Q: What does PBE0-D3(BJ) on r²SCAN+rVV10 geometries give for the reaction Si-N + H2 → Si-H + H-N of one molecule with one Si-N bond in hydrogenated amorphous silicon carbonitride (SiCN:H) with 21% H (modelled as Si46N32C26H28) (at one 1.74 Å bond picked as typical, with the attacked Si bonded to 2 N and 2 C, and the leaving N to 3 Si at angles of 90° and 129° to the bond) (remark: not checked against measurements; the glass is a bond-switching model; this glass's gap and easiest reactions may be those of defects)?
A: The encounter complex energy relative to the infinitely separated molecule and glass is 1.36 eV.

Q: What does r²SCAN on r²SCAN+rVV10 geometries give for the reaction B-C + CH3OH → B-OCH3 + H-C of one molecule with one B-C bond in amorphous SiBCN (hydrogen content 8 at.%, cell composition Si28B24N54C8H10) (one representative site: d(B–C) = 1.6 Å, attacked B neighbors 2 N + 1 C, leaving C neighbors 4 B, ∠B–C–B = 108°, 118°, 119° from this bond) (remark: not checked against measurements; the glass is a bond-switching model; this glass's gap and easiest reactions may be those of defects)?
A: The encounter complex energy relative to the infinitely separated molecule and glass is -0.46 eV.

Task: estimate the r²SCAN+rVV10 result for the reaction Si-O + H2 → Si-H + H-O of one molecule with one Si-O bond in MgSiO3 (amorphous) (reaction at Si in 4-fold O coordination, cleaving a representative 1.63 Å bond to O that is linked to 1 Si and 2 Mg at 117° and 125° to the cleaved bond) (remark: not checked against measurements; a learned potential made the glass; the search is unsure in glasses with a metal).
Answer: encounter complex energy relative to the infinitely separated molecule and glass 0.38 eV

Task: estimate the PBE0-D3(BJ) on r²SCAN+rVV10 geometries result for the reaction Si-O + CH3OH → Si-OCH3 + H-O of one molecule with one Si-O bond in amorphous SiOCN with 11% H (modelled as Si40O40N18C10H14) (at one 1.68 Å bond picked for a low product, with the attacked Si bonded to 2 O, 1 N and 1 C, and the leaving O to 2 Si at an angle of 153° to the bond) (remark: not checked against measurements; the glass is a bond-switching model).
Answer: encounter complex energy relative to the infinitely separated molecule and glass -0.73 eV

Q: What does r²SCAN on r²SCAN+rVV10 geometries give for the reaction Al-O + NH3 → Al-NH2 + H-O of one molecule with one Al-O bond in LaAlO3 (amorphous) (one site chosen for a low-lying TS, bond length 1.78 Å, attacked Al neighbors: 4 O, leaving O neighbors: 2 Al + 2 La, angles to the bond: 99°, 109°, 136°) (remark: not checked against measurements; a learned potential made the glass; other bonds change too; the search is unsure in glasses with a metal; includes a lasting rearrangement of the glass)?
A: The encounter complex energy relative to the infinitely separated molecule and glass is 0.45 eV.

Q: What does rev-vdW-DF2 on r²SCAN+rVV10 geometries give for the reaction Sn-O + H2O → Sn-OH + H-O of one molecule with one Sn-O bond in SnO2 (amorphous) (a single typical 2.22 Å bond between the attacked Sn (bound to 7 O) and the leaving O (bound to 3 Sn, angles to the bond 113° and 139°)) (remark: not checked against measurements; a learned potential made the glass; other bonds change too; the search is unsure in glasses with a metal)?
A: The encounter complex energy relative to the infinitely separated molecule and glass is 0.76 eV.

Q: What does r²SCAN+rVV10 give for the reaction Si-O + NH3 → Si-NH2 + H-O of one molecule with one Si-O bond in Zn2SiO4 (amorphous) (reaction at Si in 4-fold O coordination, cleaving a representative 1.64 Å bond to O that is linked to 1 Si and 2 Zn at 121° and 125° to the cleaved bond) (remark: not checked against measurements; a learned potential made the glass; other bonds change too; the search is unsure in glasses with a metal)?
A: The encounter complex energy relative to the infinitely separated molecule and glass is 0.81 eV.

Q: What does r²SCAN+rVV10 give for the reaction Al-N + H2 → Al-H + H-N of one molecule with one Al-N bond in Al3O3N (amorphous) (attack at Al bearing 1 O and 3 N, at one 2.04 Å bond selected for a low-energy TS, leaving N attached to 4 Al with its other bonds at 107°, 110° and 112° to this one) (remark: not checked against measurements; a learned potential made the glass; the search is unsure in glasses with a metal)?
A: The encounter complex energy relative to the infinitely separated molecule and glass is 0.67 eV.

Q: What does r²SCAN on r²SCAN+rVV10 geometries give for the reaction Si-O + NH3 → Si-NH2 + H-O of one molecule with one Si-O bond in glassy SiO2 of low density (attack on the Si of an SiO4 unit at one 1.63 Å bond chosen for a low saddle point, leaving O shared by 2 Si with a bridging angle of 125°) (remark: not checked against measurements; the glass is a bond-switching model)?
A: The encounter complex energy relative to the infinitely separated molecule and glass is -0.65 eV.

Q: What does r²SCAN on r²SCAN+rVV10 geometries give for the reaction Si-O + HBr → Si-Br + H-O of one molecule with one Si-O bond in Si4O5N2 (amorphous) (attack at the Si of one SiO2N2 unit, 1.62 Å bond picked for low saddle-point energy, leaving O shared by 2 Si with a bridging angle of 132°) (remark: not checked against measurements; a learned potential made the glass)?
A: The encounter complex energy relative to the infinitely separated molecule and glass is -0.07 eV.

Q: What does r²SCAN+rVV10 give for the reaction Si-CH3 + HBr → Si-Br + CH4 of one molecule with one Si-CH3 bond in organosilicate glass (SiCOH) with CH3/Si = 1 (Si22C22O33H66 model) (one bond chosen as typical, d = 1.84 Å, attacked Si: O 1.63/1.63/1.63 Å, C 1.84 Å, leaving C: 3 H + 1 Si, at 111/111/111° to the bond) (remark: not checked against measurements; the glass is a bond-switching model)?
A: The encounter complex energy relative to the infinitely separated molecule and glass is -0.14 eV.

Task: estimate the r²SCAN+rVV10 result for the reaction La-O + NH3 → La-NH2 + H-O of one molecule with one La-O bond in La2Si2O7 (amorphous) (for cleavage of one typical La–O bond of length 2.68 Å, La center bound to 7 O, departing O bound to 1 Si and 3 La, angles at O of 88°, 102° and 105° to the bond) (remark: not checked against measurements; a learned potential made the glass; other bonds change too; the search is unsure in glasses with a metal; includes a lasting rearrangement of the glass).
Answer: encounter complex energy relative to the infinitely separated molecule and glass 0.92 eV

Task: estimate the r²SCAN+rVV10 result for the reaction P-O + CH3OH → P-OCH3 + H-O of one molecule with one P-O bond in B/P co-doped amorphous silica (3 B and 2 P per 14 Si, Si28B6P4O75 supercell) (P–O scission at a site chosen as representative, 1.57 Å bond, target P bound to 4 O, leaving-group O shared by 1 P and 1 Si with a bridging angle of 163°) (remark: not checked against measurements; the glass is a bond-switching model).
Answer: encounter complex energy relative to the infinitely separated molecule and glass -0.67 eV

Task: estimate the r²SCAN+rVV10 result for the reaction Si-C + HBr → Si-Br + H-C of one molecule with one Si-C bond in OSG (SiCOH) with a Si-CH2-Si to Si-O-Si ratio of 1:3 (Si32C16O48H32 cell) (one bond selected for low E_TS, r = 1.87 Å, θ(Si–C–X) = 108°/108°/120°, nearest neighbors of attacked Si: 2 O and 2 C, of leaving C: 2 H and 2 Si) (remark: not checked against measurements; the glass is a bond-switching model).
Answer: encounter complex energy relative to the infinitely separated molecule and glass -0.17 eV

Q: What does PBE0-D3(BJ) on r²SCAN+rVV10 geometries give for the reaction P-O + HBr → P-Br + H-O of one molecule with one P-O bond in Si32P4O74 model of phosphosilicate glass with one phosphorus atom per eight silicon atoms (attack on the P of an PO4 unit at one 1.6 Å bond chosen for a low saddle point, leaving O shared by 2 P with a bridging angle of 133°) (remark: not checked against measurements; the glass is a bond-switching model)?
A: The encounter complex energy relative to the infinitely separated molecule and glass is -0.04 eV.

Q: What does PBE0-D3(BJ) on r²SCAN+rVV10 geometries give for the reaction Si-F + H2S → Si-SH + HF of one molecule with one Si-F bond in Si36F8O68 model of FSG (SiOF) containing 7 atom % F (scissile bond 1.58 Å, one site picked for a low-lying TS, Si reaction center bound to 1 F and 3 O, departing F bound to 1 Si) (remark: not checked against measurements; the glass is a bond-switching model)?
A: The encounter complex energy relative to the infinitely separated molecule and glass is -0.51 eV.

Q: What does r²SCAN on r²SCAN+rVV10 geometries give for the reaction Si-O + NH3 → Si-NH2 + H-O of one molecule with one Si-O bond in HfSiO4 (amorphous) (Si–O scission at a site chosen as representative, 1.59 Å bond, target Si bound to 4 O, leaving-group O shared by 1 Si and 1 Hf with a bridging angle of 157°) (remark: not checked against measurements; a learned potential made the glass; other bonds change too; the search is unsure in glasses with a metal)?
A: The encounter complex energy relative to the infinitely separated molecule and glass is -1.47 eV.

Task: estimate the r²SCAN on r²SCAN+rVV10 geometries result for the reaction C=C + NH3 → C(NH2)-CH of one molecule with one C=C bond in hydrogenated amorphous carbon (a-C:H) with 36% H (modelled as C96H54) (at one 1.35 Å bond picked for a low transition state and for a low product, with the attacked C bonded to 1 H and 2 C, and the double bond's other C to 1 H and 2 C at angles of 118° and 126° to the bond) (remark: not checked against measurements; the glass is a bond-switching model).
Answer: encounter complex energy relative to the infinitely separated molecule and glass -0.21 eV

Task: estimate the rev-vdW-DF2 on r²SCAN+rVV10 geometries result for the reaction Nb-O + NH3 → Nb-NH2 + H-O of one molecule with one Nb-O bond in amorphous Nb2O5 (at one 2.01 Å bond picked as typical, with the attacked Nb bonded to 5 O, and the leaving O to 3 Nb at angles of 105° and 124° to the bond) (remark: not checked against measurements; a learned potential made the glass; other bonds change too; the search is unsure in glasses with a metal).
Answer: encounter complex energy relative to the infinitely separated molecule and glass 0.06 eV

Task: estimate the r²SCAN on r²SCAN+rVV10 geometries result for the reaction Si-O + HCl → Si-Cl + H-O of one molecule with one Si-O bond in borosilicate glass (Si30B8O72 model, Si:B = 15:4) (attack on Si bonded to 4 O, cleaving one typical 1.62 Å bond to O that bridges 2 Si at 151°) (remark: not checked against measurements; the glass is a bond-switching model).
Answer: encounter complex energy relative to the infinitely separated molecule and glass -0.23 eV

Q: What does r²SCAN+rVV10 give for the reaction Si-O + H2S → Si-SH + H-O of one molecule with one Si-O bond in amorphous Si36O75H6 cell representing SiO2 with one OH per six silicon atoms (attack on the Si of an SiO4 unit at one 1.61 Å bond chosen for a low saddle point, leaving O shared by 2 Si with a bridging angle of 140°) (remark: not checked against measurements; the glass is a bond-switching model)?
A: The encounter complex energy relative to the infinitely separated molecule and glass is -0.50 eV.